Task: estimate the harmonic transition-state theory on r2SCAN+rVV10//rev-vdW-DF2 result for the decomposition of adsorbed cyclo[C(CCH)CHCHCHCH] to adsorbed cyclo[C(C)CHCHCHCH] and adsorbed CH on Mo(110) (remark: the same calculation in rev-vdW-DF2 missed its lab check on barriers).
Answer: log10 of the forward rate constant in s⁻¹ (200 °C) 2.0, log10 of the forward rate constant in s⁻¹ (300 °C) 4.0, log10 of the forward rate constant in s⁻¹ (400 °C) 5.4 and log10 of the backward rate constant in s⁻¹ (300 °C, per site at unit coverages) 1.9

Q: What does rev-vdW-DF2 give for the band of the antisymmetric deformation of CH3 bonded to N (4 modes per cell) at the reacting site after the step N-H* + SiMe3(NMe2) → N-SiMe2(NMe2)* + CH4 on NH2/NH-terminated β-Si3N4(0001) (6.0 NH2 nm⁻², 6.0 NH nm⁻²) (1.5 nm² supercell) (remark: such values missed their lab check in r2SCAN+rVV10; the product may have lower forms)?
A: The harmonic wavenumber (intensity-weighted mean) is 1443 cm-1.

Task: estimate the a collision-limit estimate on PBE0-D3(BJ) result for the gas-phase reaction Ti(OMe)4(NHMe2) → Ti(OMe)4 + HNMe2 (remark: not checked against measurements; at the collision or kT/h limit).
Answer: log10 of an upper bound on the high-pressure rate constant in s⁻¹ (200 °C) 13.0 and log10 of an upper bound on the high-pressure rate constant in s⁻¹ (300 °C) 13.1

Task: estimate the r2SCAN on r2SCAN+rVV10 geometries result for a Cl atom (in Cl2HMoO2; bonded to Mo; one of 2 alike) of reacted MoO2Cl2 (turned into Cl2HMoO2 (with H from the slab, on Si)) on Si(110), with one H on each top Si atom (coverage 0.80 per nm²) (remark: other products may be lower; less sure, as electrons probably drifted into a level that the hole pulls down; a charge-transfer final state, so the main line may lie higher).
Answer: Bader charge of Cl (with the core hole, counting its charge) 0.11 e and adsorbate's gain of Bader electrons with the core hole (which overstates the charge transfer) 0.46

Task: estimate the HSE06 on r2SCAN+rVV10 geometries result for a 4-layer stack of MoSe2 in AbA BcB CaC AbA stacking (sites lettered from the bottom, anions in capitals) (remark: not checked against measurements).
Answer: valence band maximum relative to the vacuum above (at Γ) -5.506 eV, share of the valence band maximum on layer 1 from the bottom 4 %, share of the valence band maximum on layer 2 from the bottom 28 %, share of the valence band maximum on layer 3 from the bottom 49 %, share of the valence band maximum on layer 4 from the bottom 18 % and conduction band minimum relative to the vacuum above (at 0.56 of the way from Γ to K) -3.969 eV

Task: estimate the HSE06 ΔSCF on r2SCAN geometries result for an In atom (with a share of the trapped electrons; neighbours O at 2.05, 2.12, 2.17 and 2.18 Å; nearest metal In at 3.05 Å; 4.28 Å from the defect) at interstitial H (charge -1; as a hydroxyl; nearest metals Zn at 2.3 Å, In at 2.5 Å, In at 2.6 Å, In at 2.7 Å and In at 2.9 Å) in a-InGaZnO4 model prepared by cooling at 270 K/ps (remark: not checked against measurements; a learned potential made the glass; metals trap two of the electrons, and in HSE06 such forms are almost never as stable as charge +1; without the cell's charged background, about 0.2 eV higher per unit of positive charge).
Answer: core-level In 3d binding-energy shift (relative to its element's mean in the defect-free film) -0.37 eV

Q: What does DFT-LDA give for polar Pca2₁ Hf0.5Zr0.5O2 containing Ca on 3.12% of cation sites together with compensating O-site vacancies on 1.56% of O sites ((111) film, +3% biaxial strain, one Zr16Hf15CaO63 SQS) (remark: not checked against measurements)?
A: The mean static permittivity (at fixed strain) is 27.5, the static permittivity normal to the film (at fixed strain) is 26.2, the mean optical permittivity is 5.25, the static permittivity along the long axis a (at fixed strain) is 22.4, the static permittivity along b (at fixed strain) is 29.6 and the static permittivity along the polar axis c (at fixed strain) is 30.6.

Q: What does optB88-vdW//r2SCAN+rVV10 give for the reaction O-[C3H9Si]* + Hf(NMe2)4 → O-Hf(NMe2)3* + [C3H9Si]NMe2 (Hf(NMe2)4 = tetrakis(dimethylamido)hafnium) at a full inhibitor layer of (dimethylamino)trimethylsilane (bound by SiMe3(NMe2) + H* → SiC3H9* + C2H7N; 2.7 per nm²), less one molecule per cell, on W native oxide, modeled as a-WO3 with 4.1 OH/nm² (1.46 nm² surface unit cell) (remark: not checked against measurements; one patch of a glass that a learned potential made)?
A: The reaction energy (from the separated reactants to the adsorbed products) is -0.10 eV and the reaction energy (from the separated reactants to the separated products) is -0.84 eV.